First-principles data

compound & space group & case & method & result \\
\hline
W2Ta3Ni & P4/mmm & +6.75% shear strain between [001] and [100] & DFT-r2SCAN & ⟨d$_{NN}$⟩ 2.657 Å; minimum distance from W to its nearest neighbors 2.572 Å; d$_{max}$ from W to its first coordination shell 2.834 Å \\
In$_{4}$AlGa$_{5}$As$_{8}$Bi$_{2}$ & C2, #5 & +1.5% shear strain between [010] and [100] & DFT-r2SCAN & ⟨d$_{NN}$⟩ 2.541 Å; minimum distance from As to its nearest neighbors 2.485 Å; d$_{max}$ from As to its first coordination shell 2.645 Å \\
Ta$_{3}$NaK$_{2}$O$_{9}$ & P$\bar{3}$m1, #164 & -2.4% biaxial strain in the (0001) plane, other dimensions held & DFT-HSE06 & ⟨d$_{NN}$⟩ 2.112 Å; minimum distance from Ta to its nearest neighbors 1.951 Å; d$_{max}$ from Ta to its first coordination shell 1.956 Å \\
C$_{4}$N$_{5}$S$_{3}$ & P$\bar{1}$, #2 & +2% uniaxial strain along [010], other dimensions held & r2SCAN+D3(BJ) & ⟨d$_{NN}$⟩ 1.428 Å; minimum distance from S to its nearest neighbors 1.619 Å; d$_{max}$ from S to its first coordination shell 1.728 Å \\
C2H4S2 & Pna21 & +1.5% shear strain between [010] and [100] & HSE06+D3 & ⟨d$_{NN}$⟩ 1.274 Å; minimum distance from C to its nearest neighbors 1.088 Å; d$_{max}$ from C to its first coordination shell 1.715 Å \\
paraelectric Ta$_{2}$Bi$_{2}$PbO$_{9}$ & - & on the lattice of BaBi2Ta2O9 & DFT-r2SCAN & ⟨d$_{NN}$⟩ 2.117 Å; avg. NN distance at the Pb site (12 neighbors) 2.789 Å \\
CdNi$_{2}$Sc & Fm$\bar{3}$m, #225 & on the lattice of ScPd2Cd & DFT-r2SCAN & ⟨d$_{NN}$⟩ 2.824 Å; avg. NN distance at the Ni site (8 neighbors) 2.824 Å \\
SiSe$_{2}$ & P$\bar{3}$m1, #164 & -3% uniaxial strain along [11-20], other dimensions held & HSE06+D3 & ⟨d$_{NN}$⟩ 2.415 Å; minimum distance from Se to its nearest neighbors 2.415 Å; d$_{max}$ from Se to its first coordination shell 2.450 Å \\
Ga$_{2}$SiSe & I$\bar{4}$2d, #122 & +1.5% shear strain between [100] and [001] & DFT-HSE06 & ⟨d$_{NN}$⟩ 2.424 Å; d$_{max}$ from Ga to its first coordination shell 2.566 Å \\
Al$_{2}$Pt$_{3}$Co & P4mm, #99 & on the lattice of CoNi3Al2 & DFT-PBEsol & ⟨d$_{NN}$⟩ 2.367 Å; avg. NN distance at the Pt site (8 neighbors) 2.508 Å \\
Ca3Sc3Ge2TaO14 & P321 & on the lattice of Ca3Sc3Si2TaO14 & DFT-HSE06 & ⟨d$_{NN}$⟩ 1.923 Å; avg. NN distance at the Ge site (4 neighbors) 1.749 Å \\
Bi$_{2}$Cr$_{2}$Ra & I4/mmm, #139 & +2% biaxial strain in the (110) plane, other dimensions held & DFT-PBEsol & ⟨d$_{NN}$⟩ 2.990 Å; minimum distance from Bi to its nearest neighbors 2.794 Å; d$_{max}$ from Bi to its first coordination shell 2.794 Å \\
Ta$_{3}$Zr & Fm$\bar{3}$m, #225 & on the lattice of TiTa3 & DFT-PBEsol & ⟨d$_{NN}$⟩ 2.823 Å; avg. NN distance at the Zr site (8 neighbors) 2.823 Å \\
NiZrGe & Pnma, #62 & +3% uniaxial strain along [100], other dimensions held & DFT-r2SCAN & ⟨d$_{NN}$⟩ 2.538 Å; minimum distance from Ni to its nearest neighbors 2.416 Å; d$_{max}$ from Ni to its first coordination shell 3.195 Å \\
Hf3TiTa4Si4 & Amm2 & -3% uniaxial strain along [010], other dimensions held & DFT-r2SCAN & ⟨d$_{NN}$⟩ 2.657 Å; minimum distance from Hf to its nearest neighbors 2.676 Å; d$_{max}$ from Hf to its first coordination shell 2.768 Å \\
In$_{4}$Pt$_{3}$Pd & Im$\bar{3}$m, #229 & +1.5% uniaxial strain along [110], other dimensions held & DFT-r2SCAN & ⟨d$_{NN}$⟩ 2.839 Å; minimum distance from In to its nearest neighbors 2.839 Å; d$_{max}$ from In to its first coordination shell 2.868 Å \\